First-principles data

Crystal	Space group	Functional	Remark	Formation energy per atom [eV/atom]	experimental value
SbTaBr8	P2/m	LDA	doubtful: it includes the strain energy of another functional's geometry	-1.02	-
VSi2	I4/mmm	optB86b-vdW	doubtful: it includes the strain energy of another functional's geometry	-0.40	VSi2 (P6222): formation enthalpy -122 kJ/mol (298 K, Knudsen effusion mass spectrometry)
NiCoB2	Pmn2_1	PBEsol	doubtful: it includes the strain energy of another functional's geometry	-0.42	-
Zn8SnSiGe2	I4/mmm	r2SCAN	-	0.11	-
KLaTiO4	I4mm	SevenNet-l3i5 (machine-learned potential)	-	-2.92	-
TaSiC2	P3m1	LDA	doubtful: it includes the strain energy of another functional's geometry	0.04	-
polarite (BiPd)	-	r2SCAN	-	-0.25	-
ScAlN2	C2/m	r2SCAN	-	-1.72	-